Computed values

Task: estimate the r2SCAN+rVV10 result for a surface Ge atom (bonded to 3 Ge, and to Ta of the adsorbate; 0.2 Å below the adsorbate-free surface's top heavy atom) beside reacted Ta(NMe2)5 (split into C8H24N4Ta (on Ge) and C2H6N (on Ge)) on clean Ge(100)-p(2×2) surface with asymmetric dimers (areal coverage of 0.78 per square nanometer) (remark: other products may be lower).
Answer: bond length Ge-Ge 2.50 Å and bond length Ge-Ta (to the adsorbate) 2.79 Å